Computed values

## amorphous InGaO_x (In/Ga = 2/1), Ga atom (bonded to 4 O; 3.49 Å from the defect) at an O vacancy (charge 0; the missing O was bonded to 4 In; nearest metals In at 1.8 Å, In at 1.9 Å, In at 2.4 Å, In at 2.5 Å and Ga at 3.5 Å)
LAK on r²SCAN geometries results
remark: such values missed their lab check; a learned potential made the glass
⁷¹Ga quadrupole coupling C_Q (eQV_zz/h): 23.5 MHz